Calculated properties

Calculations on a surface Ga atom (bonded to 3 As, and to N of the adsorbate; 0.2 Å below the adsorbate-free surface's top heavy atom) beside intact adsorbed HfCp(NMe2)3 on clean GaAs(110) surface (coverage 0.74 × 10¹⁴ cm⁻²) with HSE06 ΔSCF on r2SCAN+rVV10 geometries (remark: its lab check passed, but had no case like this; its calibration, in a metal, may not carry over) yield a Ga 2p3/2 core-level binding energy (CLBE, from the surface's pre-adsorption vacuum level, aligned to one measured peak) of 1121.75 eV.

Calculations on a Ga atom (in Cl5Ga2; bonded to 3 Cl, and to O of the surface) of the adsorbed product of the step O-H* + Ga2Cl6 → O-Ga2Cl5* + HCl on hydroxylated α-Al2O3(0001), with 15.3 bridging OH per nm² (coverage 0.73 per nm²) with r2SCAN ΔSCF on r2SCAN+rVV10 geometries (remark: its lab check passed, but had no case like this; its calibration, in a metal, may not carry over; the product may have lower forms) yield a Ga 2p3/2 core-level binding energy (CLBE, from the surface's pre-adsorption vacuum level, aligned to one measured peak) of 1122.22 eV.

With PBEsol ΔSCF on r2SCAN+rVV10 geometries, we obtain for a surface Ga atom (bonded to 4 O, and to F of the adsorbate; 1.9 Å below the adsorbate-free surface's top heavy atom) beside reacted HF (split into F (on Ga) and H2O (with OH from the slab, with no bond to the surface)) on hydroxylated β-Ga2O3(010), with 5.8 terminal OH and 5.8 bridging OH per nm² (coverage 0.73 per nm²) (remark: its lab check passed, but had no case like this; its calibration, in a metal, may not carry over; other products may be lower) a Ga 2p3/2 core-level binding energy (CLBE, from the surface's pre-adsorption vacuum level, aligned to one measured peak) of 1122.57 eV.

With PBEsol ΔSCF on r2SCAN+rVV10 geometries, we obtain for a Ga atom (in C4H10GaO3; bonded to O and C, and to 2 O of the surface) of the adsorbed product of the step O-GaEt2* + O3 → O-GaEt(OOOEt)* (earlier: GaEt3 binds at O-H and loses Et as C2H6) on α-cristobalite SiO2(101) with 4.9 single silanols per nm² (coverage 0.61 per nm²) (remark: its lab check passed, but had no case like this; its calibration, in a metal, may not carry over; the product may have lower forms) a Ga 2p3/2 core-level binding energy (CLBE, from the surface's pre-adsorption vacuum level, aligned to one measured peak) of 1123.16 eV.

With r2SCAN ΔSCF on r2SCAN+rVV10 geometries, we obtain for a Ga atom (bonded to 3 C, and to 3 W of the surface) of intact adsorbed GaMe3 on adsorbate-free W (110) facet (coverage 0.88 × 10¹⁴ cm⁻²) (remark: its lab check passed, but had no case like this; its calibration, in a metal, may not carry over; at best metastable, as a reacted form is lower) a BE(Ga 2p3/2) relative to the Fermi edge with single-line experimental calibration of 1116.14 eV.

Calculations on a surface Ga atom (bonded to 3 As, and to C of the adsorbate; 0.7 Å below the adsorbate-free surface's top heavy atom) beside intact adsorbed CO on bare In0.5Ga0.5As(110) (coverage 0.69 per nm²) with PBEsol ΔSCF on r2SCAN+rVV10 geometries (remark: its lab check passed, but had no case like this; the alloy is an ordered stand-in; its calibration, in a metal, may not carry over) yield a Ga 2p3/2 core-level binding energy (CLBE, from the surface's pre-adsorption vacuum level, aligned to one measured peak) of 1121.86 eV.